First-principles data

Q: What does RPBE//r²SCAN+rVV10 give for the etch step (*Si)3SiF + HF(g) → (*Si)2SiF2 + *SiH (HF breaking the Si-Si back bond) on (111) surface of silicon with one H atop every top-layer Si atom (cell area 1.15 nm²) (remark: r2SCAN+rVV10 missed its lab check on barriers)?
A: The intrinsic barrier from the adsorbed state is 1.98 eV, the TS energy relative to separated reactants is 1.89 eV and the reverse reaction barrier is 1.93 eV.

Q: What does HSE06-D3(BJ)//r²SCAN+rVV10 give for the reaction N-H* + Zr(NMe2)4 → N-Zr(NMe2)3* + HNMe2 (first ligand exchange) on α-cristobalite SiO₂(101) with 4.9 × 10¹⁴ NH₂ groups per cm² (surface supercell of 1.63 nm²) (remark: r2SCAN+rVV10 missed its lab check on barriers; the surface is metastable, as it has a lower form)?
A: The forward reaction barrier from the adsorbed state is 0.46 eV, the transition state energy with respect to the isolated reactants is -0.57 eV, the reverse barrier from the adsorbed products is 0.91 eV and the maximum uphill energy along the full pathway through desorption, from any state to any later one is 0.95 eV.